dimerized Ge(100)-(2×1) with one OH at the same end of every dimer in the row and one H at the opposite end, etch step (*Ge)2(*GeH)Ge(OH) + HF(g) + H2O(g) → (*Ge)(*GeH)GeF(OH) + *GeH + H2O(g) (HF breaking the Ge-Ge back bond, with H2O as the proton's relay), at the Ge that starts bonded to O at 1.80, Ge at 2.44, Ge at 2.45 and Ge at 2.52 Å, whose 2.44 Å bond breaks, 1.28 nm² cell by r2SCAN+rVV10 (remark: its k-points omit Γ, so the gap may be too wide) -> theoretical gap of the thin slab with its surface states (before the step) 1.40 eV, theoretical gap of the thin slab with its surface states (at the transition state) 1.27 eV, theoretical gap of the thin slab with its surface states (after the step, with any gaseous product gone) 1.42 eV
β-Si₃N₄(0001) surface with 6.0 NH₂/nm² and 6.0 NH/nm², reaction N-Ti(NMe2)3* + N2H4 → N-Ti(NMe2)2(NHNH2)* + HNMe2 (co-reactant's ligand exchange; following N-H* + Ti(NMe2)4 → N-Ti(NMe2)3* + HNMe2; the grafted Ti is bonded to one NH of the surface), 1.50 nm² cell by HSE06-D3(BJ)//r2SCAN+rVV10 -> theoretical gap of the thin slab with its surface states (before the step) 3.93 eV, highest occupied level of the slab (before the step, relative to vacuum) -4.83 eV, lowest unoccupied level of the slab (before the step, relative to vacuum) -0.89 eV, theoretical gap of the thin slab with its surface states (at the transition state) 3.58 eV, theoretical gap of the thin slab with its surface states (after the step, with any gaseous product gone) 3.96 eV, highest occupied level of the slab (after the step, with any gaseous product gone, relative to vacuum) -4.90 eV
H/Si(100)-(2×1) with H-Si-Si-H dimers, etch step (*Si)2(*SiH)SiF + HF(g) → (*Si)(*SiH)SiF2 + *SiH (HF breaking the Si-Si back bond; doped with P; P in place of a subsurface Si, two bonds from the site), 1.18 nm² cell by HSE06-D3(BJ)//r2SCAN+rVV10 (remark: a state is metallic, and so sensitive to the k-mesh; its electronic state is in doubt; its k-points omit Γ, so the gap may be too wide) -> theoretical gap of the thin slab with its surface states (before the step) 0.00 eV, theoretical gap of the thin slab with its surface states (at the transition state) 0.00 eV
clean AlN(11-20), neutral Mg atom on Al's site, 1.07 nm² cell by HSE06-D3(BJ)//r2SCAN+rVV10 (remark: its k-points omit Γ, so the gap may be too wide) -> theoretical gap of the thin slab with its surface states (with Mg in the top atomic layer) 1.60 eV, highest occupied level of the slab (with Mg in the top atomic layer, relative to vacuum) -5.89 eV, lowest unoccupied level of the slab (with Mg in the top atomic layer, relative to vacuum) -4.29 eV, theoretical gap of the thin slab with its surface states (with Mg in the second atomic layer) 1.33 eV, highest occupied level of the slab (with Mg in the second atomic layer, relative to vacuum) -6.17 eV, lowest unoccupied level of the slab (with Mg in the second atomic layer, relative to vacuum) -4.84 eV
amorphous Si2N2O with 1.7 NH2, 3.4 OH and 3.4 NH per nm², etch step (*O)SiF3 + HCl(g) → *OH + SiClF3(g) (HCl breaking the last Si-O back bond; once the site has reacted with 2 HF; the site also has a dative bond to *NH2), at the Si that starts bonded to F at 1.64, F at 1.64, F at 1.67, N at 1.75 and O at 1.77 Å, whose 1.77 Å bond breaks, 1.18 nm² cell by HSE06-D3(BJ)//r2SCAN+rVV10 (remark: its edge-sharing tetrahedra may be unusually reactive; one patch of a glass that a learned potential made; one site of one small amorphous model; the reference surface relaxed to a lower form; the surface is metastable, as it has a lower form) -> theoretical gap of the thin slab with its surface states (after the step, with any gaseous product gone) 4.93 eV, highest occupied level of the slab (after the step, with any gaseous product gone, relative to vacuum) -5.92 eV, lowest unoccupied level of the slab (after the step, with any gaseous product gone, relative to vacuum) -0.99 eV
bare Si0.5Ge0.5(100), with buckled dimers (p(2×2)), etch step (*Ge)(*GeF)(*Si)SiF → (*Ge)(*Si)SiF2 + *Ge (F moving from its neighbour; once the site has reacted with 1 F2), 1.22 nm² cell by HSE06-D3(BJ)//r2SCAN+rVV10 (remark: its k-points omit Γ, so the gap may be too wide; one random arrangement of the alloy) -> theoretical gap of the thin slab with its surface states (before the step) 1.04 eV, highest occupied level of the slab (before the step, relative to vacuum) -5.90 eV, lowest unoccupied level of the slab (before the step, relative to vacuum) -4.86 eV, theoretical gap of the thin slab with its surface states (at the transition state) 1.07 eV, theoretical gap of the thin slab with its surface states (with the products adsorbed) 1.06 eV
hydroxylated Al₂O₃(0001) of the α phase, with 15.3 bridging OH groups per nm², reaction O-Si(SiCl3)Cl2* + H2O → O-Si(SiCl3)Cl(OH)* + HCl (co-reactant's ligand exchange; following O-H* + Si2Cl6 → O-Si(SiCl3)Cl2* + HCl; the grafted Si is bonded to one O and two OH of the surface; SiCl3 = trichlorosilyl), 1.37 nm² cell by HSE06-D3(BJ)//r2SCAN+rVV10 -> theoretical gap of the thin slab with its surface states (before the step) 5.51 eV, highest occupied level of the slab (before the step, relative to vacuum) -7.52 eV, lowest unoccupied level of the slab (before the step, relative to vacuum) -2.01 eV, theoretical gap of the thin slab with its surface states (after the step, with any gaseous product gone) 5.43 eV, highest occupied level of the slab (after the step, with any gaseous product gone, relative to vacuum) -7.08 eV, lowest unoccupied level of the slab (after the step, with any gaseous product gone, relative to vacuum) -1.65 eV
a-SiO₂ at a surface coverage of 4.1 OH/nm², reaction O-H* + Si2Cl6 → O-SiCl3* + SiHCl3 (first ligand exchange; SiCl3 = trichlorosilyl), 1.45 nm² cell by HSE06-D3(BJ)//r2SCAN+rVV10 (remark: one patch of a glass that a learned potential made) -> theoretical gap of the thin slab with its surface states (before the step) 7.32 eV, highest occupied level of the slab (before the step, relative to vacuum) -9.09 eV, lowest unoccupied level of the slab (before the step, relative to vacuum) -1.78 eV, theoretical gap of the thin slab with its surface states (at the transition state) 4.64 eV, theoretical gap of the thin slab with its surface states (after the step, with any gaseous product gone) 7.32 eV, highest occupied level of the slab (after the step, with any gaseous product gone, relative to vacuum) -9.26 eV
AlN(101̄0) passivated with a single OH on every outermost Al and a single H on every outermost N, etch step *Al + *OH + HCl(g) + H2O(g) → *Al-Cl + H2O(g) + H2O(g) (HCl turning OH into H2O, with H2O as the proton's relay), 0.93 nm² cell by HSE06-D3(BJ)//r2SCAN+rVV10 (remark: the surface is metastable, as it has a lower form) -> theoretical gap of the thin slab with its surface states (before the step) 5.85 eV, highest occupied level of the slab (before the step, relative to vacuum) -7.55 eV, lowest unoccupied level of the slab (before the step, relative to vacuum) -1.69 eV, theoretical gap of the thin slab with its surface states (after the step, with any gaseous product gone) 5.89 eV, highest occupied level of the slab (after the step, with any gaseous product gone, relative to vacuum) -7.88 eV, lowest unoccupied level of the slab (after the step, with any gaseous product gone, relative to vacuum) -1.99 eV
bare monoclinic HfO2(-111), reaction SiH3* → SiH2* + H* (further dissociation; following SiH3(NiPr2) → SiH3* + NiPr2*; the grafted Si is bonded to one O of the surface), 1.31 nm² cell by r2SCAN+rVV10 -> theoretical gap of the thin slab with its surface states (before the step) 2.70 eV, theoretical gap of the thin slab with its surface states (at the transition state) 2.65 eV, theoretical gap of the thin slab with its surface states (with the products adsorbed) 2.55 eV
clean InP(110), reaction H2O(g) → OH* + H* (dissociative adsorption; OH goes to the In atom and H to the P atom) at two bonded surface atoms (bare In and bare P), 1.47 nm² cell by HSE06-D3(BJ)//r2SCAN+rVV10 (remark: its k-points omit Γ, so the gap may be too wide) -> theoretical gap of the thin slab with its surface states (before the step) 2.37 eV, highest occupied level of the slab (before the step, relative to vacuum) -5.83 eV, lowest unoccupied level of the slab (before the step, relative to vacuum) -3.46 eV, theoretical gap of the thin slab with its surface states (with the products adsorbed) 2.17 eV